Calculations on AlCaN₃Ti [Cc] (temperature: 300) with Boltzmann equation in r2SCAN yield a mean lattice thermal conductivity in r2SCAN at 300 K of 16.2 W/(m K), a lattice thermal conductivity in its worst direction at 300 K by the Boltzmann equation in r2SCAN of 14.79 W/(m K), a ratio of the best direction's lattice thermal conductivity to the worst's at 300 K by the Boltzmann equation in r2SCAN of 1.23, a mean width of the phonons, as a share of their frequency, at 300 K by the Boltzmann equation in r2SCAN of 0.85 % and a share of the lattice thermal conductivity that is tunnelling between modes at 300 K by the Boltzmann equation in r2SCAN of 1.63 %. Calculations on ilmenite-type magnesium metagermanate [R-3] (temperature: 300) with Boltzmann equation in r2SCAN yield a mean lattice thermal conductivity in r2SCAN at 300 K of 17.0 W/(m K), a lattice thermal conductivity in its worst direction at 300 K by the Boltzmann equation in r2SCAN of 14.70 W/(m K), a ratio of the best direction's lattice thermal conductivity to the worst's at 300 K by the Boltzmann equation in r2SCAN of 1.23, a mean width of the phonons, as a share of their frequency, at 300 K by the Boltzmann equation in r2SCAN of 1.16 % and a share of the lattice thermal conductivity that is tunnelling between modes at 300 K by the Boltzmann equation in r2SCAN of 2.14 %. With Boltzmann equation in r2SCAN, we obtain for ZnInAl2As3Se [Pmm2] (temperature: 300) a mean lattice thermal conductivity in r2SCAN at 300 K of 14.2 W/(m K), a lattice thermal conductivity in its worst direction at 300 K by the Boltzmann equation in r2SCAN of 12.28 W/(m K), a ratio of the best direction's lattice thermal conductivity to the worst's at 300 K by the Boltzmann equation in r2SCAN of 1.24, a mean width of the phonons, as a share of their frequency, at 300 K by the Boltzmann equation in r2SCAN of 0.90 % and a share of the lattice thermal conductivity that is tunnelling between modes at 300 K by the Boltzmann equation in r2SCAN of 0.48 %. With Boltzmann equation in r2SCAN, we obtain for Ga₂HfN₄Zn [I-42m] (temperature: 300) a mean lattice thermal conductivity in r2SCAN at 300 K of 44.8 W/(m K), a lattice thermal conductivity in its worst direction at 300 K by the Boltzmann equation in r2SCAN of 41.78 W/(m K), a ratio of the best direction's lattice thermal conductivity to the worst's at 300 K by the Boltzmann equation in r2SCAN of 1.11, a mean width of the phonons, as a share of their frequency, at 300 K by the Boltzmann equation in r2SCAN of 0.39 % and a share of the lattice thermal conductivity that is tunnelling between modes at 300 K by the Boltzmann equation in r2SCAN of 0.28 %. With Boltzmann equation in r2SCAN, we obtain for HfO₆Ti₂ [Pbcn] (temperature: 300) a mean lattice thermal conductivity in r2SCAN at 300 K of 2.3 W/(m K), a lattice thermal conductivity in its worst direction at 300 K by the Boltzmann equation in r2SCAN of 1.91 W/(m K), a ratio of the best direction's lattice thermal conductivity to the worst's at 300 K by the Boltzmann equation in r2SCAN of 1.49, a mean width of the phonons, as a share of their frequency, in r2SCAN at 300 K of 3.1 % and a share of the lattice thermal conductivity that is tunnelling between modes at 300 K by the Boltzmann equation in r2SCAN of 33.00 %. With Boltzmann equation in r2SCAN, we obtain for YRuBeB [Pna21] (temperature: 300) a mean lattice thermal conductivity in r2SCAN at 300 K of 19.4 W/(m K), a lattice thermal conductivity in its worst direction at 300 K by the Boltzmann equation in r2SCAN of 17.64 W/(m K), a ratio of the best direction's lattice thermal conductivity to the worst's at 300 K by the Boltzmann equation in r2SCAN of 1.16, a mean width of the phonons, as a share of their frequency, at 300 K by the Boltzmann equation in r2SCAN of 0.54 % and a share of the lattice thermal conductivity that is tunnelling between modes at 300 K by the Boltzmann equation in r2SCAN of 0.66 %. Calculations on magnesium polonide [F-43m] (temperature: 300) with Boltzmann equation in r2SCAN yield a mean lattice thermal conductivity in r2SCAN at 300 K of 10.25 W/(m K), a lattice thermal conductivity in its worst direction at 300 K by the Boltzmann equation in r2SCAN of 10.25 W/(m K), a ratio of the best direction's lattice thermal conductivity to the worst's at 300 K by the Boltzmann equation in r2SCAN of 1.00, a mean width of the phonons, as a share of their frequency, at 300 K by the Boltzmann equation in r2SCAN of 1.73 % and a share of the lattice thermal conductivity that is tunnelling between modes at 300 K by the Boltzmann equation in r2SCAN of 0.79 %. With Boltzmann equation in r2SCAN, we obtain for N₄Sc₂W [Fd-3m] (temperature: 300) a mean lattice thermal conductivity in r2SCAN at 300 K of 19.1 W/(m K), a lattice thermal conductivity in its worst direction at 300 K by the Boltzmann equation in r2SCAN of 19.15 W/(m K), a ratio of the best direction's lattice thermal conductivity to the worst's at 300 K by the Boltzmann equation in r2SCAN of 1.00, a mean width of the phonons, as a share of their frequency, at 300 K by the Boltzmann equation in r2SCAN of 1.54 % and a share of the lattice thermal conductivity that is tunnelling between modes at 300 K by the Boltzmann equation in r2SCAN of 2.12 %. Calculations on K7GeO4(PO4) [P21] (temperature: 300) with Boltzmann equation in r2SCAN yield a mean lattice thermal conductivity in r2SCAN at 300 K of 0.75 W/(m K), a lattice thermal conductivity in its worst direction at 300 K by the Boltzmann equation in r2SCAN of 0.71 W/(m K), a ratio of the best direction's lattice thermal conductivity to the worst's at 300 K by the Boltzmann equation in r2SCAN of 1.13, a mean width of the phonons, as a share of their frequency, at 300 K by the Boltzmann equation in r2SCAN of 6.45 % and a share of the lattice thermal conductivity that is tunnelling between modes at 300 K by the Boltzmann equation in r2SCAN of 54.03 %. With Boltzmann equation in r2SCAN, we obtain for Bi₆IrO₁₂ [R-3] (temperature: 300) (remark: without scattering by spins) a mean lattice thermal conductivity in r2SCAN at 300 K of 1.93 W/(m K), a lattice thermal conductivity in its worst direction at 300 K by the Boltzmann equation in r2SCAN of 1.71 W/(m K) and a ratio of the best direction's lattice thermal conductivity to the worst's at 300 K by the Boltzmann equation in r2SCAN of 1.39. With Boltzmann equation in r2SCAN, we obtain for Fe₂OsTe₆ [P-31m] (temperature: 300) a mean lattice thermal conductivity in r2SCAN at 300 K of 10.7 W/(m K), a lattice thermal conductivity in its worst direction at 300 K by the Boltzmann equation in r2SCAN of 9.95 W/(m K), a ratio of the best direction's lattice thermal conductivity to the worst's at 300 K by the Boltzmann equation in r2SCAN of 1.22, a mean width of the phonons, as a share of their frequency, at 300 K by the Boltzmann equation in r2SCAN of 0.36 % and a share of the lattice thermal conductivity that is tunnelling between modes at 300 K by the Boltzmann equation in r2SCAN of 1.06 %. Calculations on GeO₁₆Si₇ [Cmmm] (temperature: 300) with Boltzmann equation in r2SCAN yield a mean lattice thermal conductivity in r2SCAN at 300 K of 48.8 W/(m K), a lattice thermal conductivity in its worst direction at 300 K by the Boltzmann equation in r2SCAN of 33.77 W/(m K), a ratio of the best direction's lattice thermal conductivity to the worst's at 300 K by the Boltzmann equation in r2SCAN of 2.28 and a mean width of the phonons, as a share of their frequency, at 300 K by the Boltzmann equation in r2SCAN of 0.53 %. With Boltzmann equation in r2SCAN, we obtain for Cs2SnBr2Cl4 [I4/mmm] (temperature: 300) a mean lattice thermal conductivity in r2SCAN at 300 K of 0.39 W/(m K), a ratio of the best direction's lattice thermal conductivity to the worst's at 300 K by the Boltzmann equation in r2SCAN of 1.19, a mean width of the phonons, as a share of their frequency, at 300 K by the Boltzmann equation in r2SCAN of 6.69 % and a share of the lattice thermal conductivity that is tunnelling between modes at 300 K by the Boltzmann equation in r2SCAN of 21.30 %. With Boltzmann equation in r2SCAN, we obtain for O₁₂Sc₆W [R-3] (temperature: 300) a mean lattice thermal conductivity in r2SCAN at 300 K of 6.1 W/(m K), a lattice thermal conductivity in its worst direction at 300 K by the Boltzmann equation in r2SCAN of 5.45 W/(m K), a ratio of the best direction's lattice thermal conductivity to the worst's at 300 K by the Boltzmann equation in r2SCAN of 1.35, a mean width of the phonons, as a share of their frequency, at 300 K by the Boltzmann equation in r2SCAN of 2.63 % and a share of the lattice thermal conductivity that is tunnelling between modes at 300 K by the Boltzmann equation in r2SCAN of 13.45 %. Measurements on AlAs (F-43m) find a thermal conductivity of 0.91 W/(cm K). With Boltzmann equation in r2SCAN, we obtain for wurtzite aluminium arsenide [P6₃mc] (temperature: 300) a mean lattice thermal conductivity in r2SCAN at 300 K of 85.5 W/(m K), a lattice thermal conductivity in its worst direction at 300 K by the Boltzmann equation in r2SCAN of 84.50 W/(m K), a ratio of the best direction's lattice thermal conductivity to the worst's at 300 K by the Boltzmann equation in r2SCAN of 1.02, a mean width of the phonons, as a share of their frequency, at 300 K by the Boltzmann equation in r2SCAN of 0.29 % and a share of the lattice thermal conductivity that is tunnelling between modes at 300 K by the Boltzmann equation in r2SCAN of 0.03 %. Calculations on Pb3Sb4O9 [R3] (temperature: 300) with Boltzmann equation in r2SCAN yield a mean lattice thermal conductivity in r2SCAN at 300 K of 0.63 W/(m K), a lattice thermal conductivity in its worst direction at 300 K by the Boltzmann equation in r2SCAN of 0.62 W/(m K), a ratio of the best direction's lattice thermal conductivity to the worst's at 300 K by the Boltzmann equation in r2SCAN of 1.03, a mean width of the phonons, as a share of their frequency, at 300 K by the Boltzmann equation in r2SCAN of 7.97 % and a share of the lattice thermal conductivity that is tunnelling between modes at 300 K by the Boltzmann equation in r2SCAN of 49.48 %. Calculations on Be₄ErIr [F-43m] (temperature: 300) with Boltzmann equation in r2SCAN yield a mean lattice thermal conductivity in r2SCAN at 300 K of 4.6 W/(m K), a lattice thermal conductivity in its worst direction at 300 K by the Boltzmann equation in r2SCAN of 4.63 W/(m K), a ratio of the best direction's lattice thermal conductivity to the worst's at 300 K by the Boltzmann equation in r2SCAN of 1.00, a mean width of the phonons, as a share of their frequency, at 300 K by the Boltzmann equation in r2SCAN of 1.31 % and a share of the lattice thermal conductivity that is tunnelling between modes at 300 K by the Boltzmann equation in r2SCAN of 4.10 %. With Boltzmann equation in r2SCAN, we obtain for lanthanum orthotantalate [P2₁/c] (temperature: 300) a mean lattice thermal conductivity in r2SCAN at 300 K of 2.2 W/(m K), a lattice thermal conductivity in its worst direction at 300 K by the Boltzmann equation in r2SCAN of 1.30 W/(m K), a ratio of the best direction's lattice thermal conductivity to the worst's at 300 K by the Boltzmann equation in r2SCAN of 2.45, a mean width of the phonons, as a share of their frequency, in r2SCAN at 300 K of 2.8 % and a share of the lattice thermal conductivity that is tunnelling between modes at 300 K by the Boltzmann equation in r2SCAN of 37.14 %. Calculations on sodium iodate [Pnma] (temperature: 300) with Boltzmann equation in r2SCAN yield a mean lattice thermal conductivity in r2SCAN at 300 K of 1.57 W/(m K), a lattice thermal conductivity in its worst direction at 300 K by the Boltzmann equation in r2SCAN of 1.49 W/(m K), a ratio of the best direction's lattice thermal conductivity to the worst's at 300 K by the Boltzmann equation in r2SCAN of 1.14, a mean width of the phonons, as a share of their frequency, at 300 K by the Boltzmann equation in r2SCAN of 4.20 % and a share of the lattice thermal conductivity that is tunnelling between modes at 300 K by the Boltzmann equation in r2SCAN of 19.00 %. With Boltzmann equation in r2SCAN, we obtain for VO [P63/mmc] (temperature: 300) (remark: without scattering by spins) a mean lattice thermal conductivity in r2SCAN at 300 K of 61.8 W/(m K), a lattice thermal conductivity in its worst direction at 300 K by the Boltzmann equation in r2SCAN of 61.28 W/(m K) and a ratio of the best direction's lattice thermal conductivity to the worst's at 300 K by the Boltzmann equation in r2SCAN of 1.03. Calculations on cristobalite-type boron arsenate (temperature: 300) with Boltzmann equation in r2SCAN yield a mean lattice thermal conductivity in r2SCAN at 300 K of 42.2 W/(m K), a lattice thermal conductivity in its worst direction at 300 K by the Boltzmann equation in r2SCAN of 37.25 W/(m K), a ratio of the best direction's lattice thermal conductivity to the worst's at 300 K by the Boltzmann equation in r2SCAN of 1.20, a mean width of the phonons, as a share of their frequency, at 300 K by the Boltzmann equation in r2SCAN of 0.69 % and a share of the lattice thermal conductivity that is tunnelling between modes at 300 K by the Boltzmann equation in r2SCAN of 0.23 %. Calculations on Al₅Ga₃O₁₂ [Pm] (temperature: 300) with Boltzmann equation in r2SCAN yield a mean lattice thermal conductivity in r2SCAN at 300 K of 21.9 W/(m K), a lattice thermal conductivity in its worst direction at 300 K by the Boltzmann equation in r2SCAN of 13.96 W/(m K), a ratio of the best direction's lattice thermal conductivity to the worst's at 300 K by the Boltzmann equation in r2SCAN of 2.37, a mean width of the phonons, as a share of their frequency, at 300 K by the Boltzmann equation in r2SCAN of 0.86 % and a share of the lattice thermal conductivity that is tunnelling between modes at 300 K by the Boltzmann equation in r2SCAN of 2.15 %. Calculations on BeGeRu [I4mm] (temperature: 300) with Boltzmann equation in r2SCAN (remark: without scattering by electrons) yield a mean lattice thermal conductivity in r2SCAN at 300 K of 22.5 W/(m K), a lattice thermal conductivity in its worst direction at 300 K by the Boltzmann equation in r2SCAN of 20.91 W/(m K) and a ratio of the best direction's lattice thermal conductivity to the worst's at 300 K by the Boltzmann equation in r2SCAN of 1.12. With Boltzmann equation in r2SCAN, we obtain for monoclinic double perovskite HfLa₂MgO₆ (temperature: 300) a mean lattice thermal conductivity in r2SCAN at 300 K of 4 W/(m K), a lattice thermal conductivity in its worst direction at 300 K by the Boltzmann equation in r2SCAN of 3.59 W/(m K), a ratio of the best direction's lattice thermal conductivity to the worst's at 300 K by the Boltzmann equation in r2SCAN of 1.21, a mean width of the phonons, as a share of their frequency, at 300 K by the Boltzmann equation in r2SCAN of 2.62 % and a share of the lattice thermal conductivity that is tunnelling between modes at 300 K by the Boltzmann equation in r2SCAN of 10.31 %.